Calculated properties

Mg2GaAl2 (space group P2/m), (001) surface, 13.8 Å film; vdW-DF; D(E) averaged from about 0.2 eV below to about 0.2 eV above EF 0.529 states/eV per atom